## AuZr4 [I4/mmm]
HSE06 results
atomic volume: 21.9 Å^3/atom

## rock-salt BaTe [Fm-3m]
PBEsol results
bulk modulus K: 32 GPa
measured: bulk modulus = 35.8 GPa

## Cu2Pt [I4/mmm]
PBEsol results
density of states N(E) averaged over approximately E_F ± 0.2 eV: 0.376 states/eV per atom
mean Fermi velocity ⟨v_F⟩: 7.789 10⁵ m/s
Drude ħω_p (rms average over x, y and z): 7.082 eV
free-carrier plasma energy in the ab plane: 7.329 eV
c-axis Drude plasma frequency: 6.562 eV
direction-averaged ρλ: 8.072 10⁻¹⁶ Ω m²

## AlZnIr2 [I4/mmm]
LDA results
density of states N(E) averaged over approximately E_F ± 0.4 eV: 0.327 states/eV per atom

## Al5In2P3As4 [R3m], uniaxial [0001] strain of -3%
LDA results
atomic volume: 22.3 Å^3/atom

## ordered InP0.8As0.2 [I-4m2]
PET-OMAD-S+D3(BJ) (machine-learned potential) results
frequency of the lowest Γ-point optical mode (negative values denote imaginary frequencies): 45.71 cm^-1
orientation-averaged phonon thermal conductivity at room temperature: 28.66 W/m-K
basal-plane (⊥ c) lattice thermal conductivity at room temperature: 31.87 W/m-K
directionally averaged lattice thermal conductivity at room temperature without isotope scattering: 28.76 W/m-K

## L12 AgPt3 [Pm-3m], +2% uniaxial deformation along [110], cell otherwise fixed
PBEsol results
remark: without LO-TO splitting
ω_max(Γ): 199 cm^-1

## double perovskite MgBa2TeO6
r²SCAN results
atomic volume: 13.4 Å^3/atom

## Cs2BaCd2O4 [C2/m]
r2SCAN+rVV10 results
calculated VBM–CBM gap: 1.83 eV

## ordered Cd0.25Zn0.75O [P-4m2], uniaxial [001] strain of -0.5%
HSE06 results
unit-cell edge length a: 3.312 Å
unit-cell parameter c: 9.406 Å
crystal density: 5.994 g/cm³
average nearest-neighbor distance: 2.010 Å
min. Zn–1NN distance: 1.986 Å
longest Zn–X distance (X = first-shell neighbor): 1.988 Å

## AgCd2Y3 [P4/mmm]
r²SCAN results
intrinsic resistivity at 300 K: 36.2 micro-ohm cm

## TlNa2Cl3 [Immm]
HSE06 results
calculated VBM–CBM gap: 4.22 eV

## PtSn2S3Se3 [P3m1], uniaxial [0001] strain of +1.2%
PET-OMat-S+D3(BJ) (machine-learned potential) results
atomic volume: 22.2 Å^3/atom

## Sn2CdSe2Te [P3m1], ε_biax = +1.5% in the (0001) plane
r²SCAN results
remark: without LO-TO splitting
ω_max(Γ): 145 cm^-1

## ZrLaGe [P4/nmm]
PET-OMat-S (machine-learned potential) results
E_form: -0.66 eV/atom

## In2AlBSb4 [Amm2]
r2SCAN+D4 results
density of states N(E) averaged over approximately E_F ± 0.2 eV: 0.043 states/eV per atom

## Al4N3P [P-43m], ε_biax = +1.5% in the (001) plane
HSE06 results
calculated min. direct gap: 0.649 eV

## delta-AuSn [P63/mmc], -1% uniaxial strain along [0001]
PBEsol results
remark: without LO-TO splitting
ω_max(Γ): 173 cm^-1

## Ag2Sr2Se3 [C2/m]
PBEsol results
highest Γ-point phonon frequency of the simulation cell: 184.0 cm^-1

## CaF2 [Fm-3m], optimized from an Immm cell
MS-PBEl results
energy difference ΔE with respect to the fluorite structure: 0.02 meV atom⁻¹

## ZrGe2O6 [P-31m]
MACE-MPA-0 (machine-learned potential) results
elastic tensor component C44: 122.9 GPa
ν (Hill average): 0.273
polycrystalline longitudinal elastic wave velocity v_l: 7.603 km/s
speed of sound (shear waves, polycrystal): 4.246 km/s
θ_D from the mean sound velocity: 635.1 K

## NaMgAs [P4/nmm]
PBEsol results
E_form: -0.62 eV/atom

## Cu4ScLi [F-43m]
PBEsol results
bulk modulus K: 108 GPa

## Ag2LaCaAs2 [P-3m1], same cell size and shape as CaLaPd2As2
PBEsol results
out-of-plane (c-axis) ρλ product: 45.30 10⁻¹⁶ Ω m²